Simulation summary

Compound  Symmetry  Case  Theory  Theoretical bandgap [eV]  experimental value
SbTaS<sub>4</sub>  Cm, monoclinic  at 1.5 GPa  PBE+D3(BJ)  0.0  -
Co<sub>6</sub>TaW  P-6m2, hexagonal  -  r²SCAN  0.0  -
cubic barium metatitanate  Pm-3m, cubic  -  HSE  3.0  band gap = 3.41 eV (thermal gap from high-temperature equilibrium conductivity (above 600 C), conductivity minimum vs PO2)
hexagonal yttrium monoaluminate  P6<sub>3</sub>/mmc, hexagonal  -  LDA  3.8  -
Al2O3  R-3  -  GGA-PBEsol  5.6  Al2O3 (phase not stated): band gap = 8.8 eV (approximate)
Sn<sub>5</sub>ZnSe<sub>6</sub>  Cmm2, orthorhombic  -  HSE  0.0  -
SnCa<sub>2</sub>TeO<sub>6</sub>  C2/m, monoclinic  -  GGA-PBE  1.3  -
Ga (elemental gallium)  Cmce, orthorhombic  -3.6% biaxial strain in the (001) plane, other dimensions held  MS2  0.0  unstrained Ga (Cmce): band gap = 0 eV (a metal, no gap)
ordered Cd<sub>0.5</sub>Mg<sub>0.5</sub>Te  P3m1, trigonal  -  GGA-PBEsol  1.3  -
GaAlNAs  P3m1  -  HSE  0.0  -
AlGaNSb  Pmm2, orthorhombic  -  HSEsol  0.0  -
InAlAsBi  P3m1, trigonal  on the lattice of InAlAsSb  PBEsol+SOC  0.0  -